Simulation summary

Q: What does dielectric-dependent range-separated hybrid r2SCAN give for P on S's site beside a vacancy of S in the same plane in free-standing monolayer 2H-MoS2 (remark: such values missed their lab check)?
A: The donor level (1+/0) above Ev is 0.12 eV, the donor level (1+/0) below Ec is 2.63 eV, the vacuum-aligned ε(+1/0) is -6.54 eV, the acceptor level (0/1-) above Ev is 1.12 eV, the acceptor level (0/1-) below Ec is 1.63 eV and the vacuum-aligned ε(0/-1) is -5.54 eV.

Task: estimate the G₀W₀@r2SCAN + r2SCAN relaxation energies result for an interstitial C atom in ferroelectric orthorhombic HfO2 (remark: a lower state may be missing; a charge may not be stable; the host's gap may be too narrow; not converged with the cell's size; not checked against measurements).
Answer: double donor level (2+/1+) above Ev 3.38 eV and donor level (1+/0) above Ev 3.39 eV

Task: estimate the HISS result for a defect pair of a Mg substitutional on Si and an interstitial H atom in quartz (O2Si) [P3_221] (net spin 1 μB at charge 0 and 0 μB at charge -1) (remark: this method missed its lab check).
Answer: acceptor level (0/1-) above Ev 2.52 eV and acceptor level (0/1-) below Ec 6.46 eV

Q: What does r²SCAN give for a defect pair of a P substitutional on C and a Si vacancy defect in 4H-CSi (on the hexagonal site of Si and the quasi-cubic site of C, net spin 0 μB at charge -1 and 1 μB at charge -2, in a metastable form at charge -2) (remark: the same atoms are lower as another defect; this method missed its lab check)?
A: The double acceptor level (1-/2-) above Ev is 2.16 eV and the double acceptor level (1-/2-) below Ec is 0.44 eV.

Q: What does r²SCAN give for an Ag substitutional on Si in beta-N4Si3 [P6_3/m] (net spin 1 μB at charge -2 and 0 μB at charge -3) (remark: this method missed its lab check)?
A: The triple acceptor level (2-/3-) above Ev is 2.72 eV and the triple acceptor level (2-/3-) below Ec is 2.27 eV.

Q: What does r2SCAN+rVV10 + SOC give for a V atom substituting for W in a free-standing 2H-WS2 monolayer at +2% biaxial strain (remark: such values missed their lab check)?
A: The donor level (1+/0) above Ev is -0.30 eV, the donor level (1+/0) below Ec is 1.73 eV, the vacuum-aligned ε(+1/0) is -6.10 eV, the acceptor level (0/1-) above Ev is 0.57 eV, the acceptor level (0/1-) below Ec is 0.86 eV and the vacuum-aligned ε(0/-1) is -5.22 eV.

Task: estimate the HISS result for an Os substitutional on Zr in monoclinic O2Zr (net spin 0 μB at charge -2 and 1 μB at charge -3, in a metastable form at charge -2) (remark: one charge is never the lowest (negative U); this method missed its lab check).
Answer: triple acceptor level (2-/3-) above Ev 5.57 eV and triple acceptor level (2-/3-) below Ec 0.56 eV

Task: estimate the r2SCAN+rVV10 result for an adatom of Ru on free-standing monolayer 2H-WSe2 (remark: the same atoms are lower as another defect; such values missed their lab check).
Answer: donor level (1+/0) above Ev 0.31 eV, donor level (1+/0) below Ec 1.39 eV, vacuum-aligned ε(+1/0) -5.03 eV, acceptor level (0/1-) above Ev 1.55 eV, acceptor level (0/1-) below Ec 0.15 eV and vacuum-aligned ε(0/-1) -3.79 eV

Task: estimate the HSE result for Rh on Si's site in Si2ON2 [Cmc21] (remark: less sure for a partly filled d or f shell; the host's gap may be too narrow).
Answer: triple acceptor level (2-/3-) above Ev 5.21 eV, triple acceptor level (2-/3-) below Ec 1.39 eV, transition level (3-/4-) above Ev 5.92 eV and transition level (3-/4-) below Ec 0.68 eV

Task: estimate the HSE result for a P substitutional on Al in α-Al2O3 (net spin 0 μB at charge 0 and 1 μB at charge -1).
Answer: acceptor level (0/1-) above Ev 6.11 eV and acceptor level (0/1-) below Ec 2.00 eV

Q: What does DD-RSH-CAM give for an interstitial Ru atom in diamond cubic Si [Fd-3m] (remark: a lower state may be missing; less sure for a partly filled d or f shell; a charge may not be stable; this method missed its lab check)?
A: The donor level (1+/0) above Ev is 0.06 eV and the donor level (1+/0) below Ec is 1.02 eV.
In the lab, Si (Fd-3m) shows a defect level above the valence band of 0.26 eV (for Ru, donor, interstitial (uncertain)) and a defect level above the valence band of 0.26 eV (for Ru, donor, probably interstitial, activation energy).

Task: estimate the HSE result for an interstitial Al atom in MgO (magnesium oxide) [Fm-3m] (remark: a lower state may be missing; a charge may not be stable; the host's gap may be too narrow; this method missed its lab check).
Answer: triple donor level (3+/2+) above Ev 4.46 eV, triple donor level (3+/2+) below Ec 2.07 eV, double donor level (2+/1+) above Ev 4.64 eV and double donor level (2+/1+) below Ec 1.90 eV

Q: What does dielectric-dependent range-separated hybrid r2SCAN give for Bi_ad on free-standing ML GaSe (remark: the defect holds the carrier little better than the perfect sheet does; the same atoms are lower as another defect; a charge is only barely stable; such values missed their lab check)?
A: The double acceptor level (1-/2-) above Ev is 3.85 eV, the double acceptor level (1-/2-) below Ec is -0.11 eV and the vacuum-aligned ε(-1/-2) is -2.95 eV.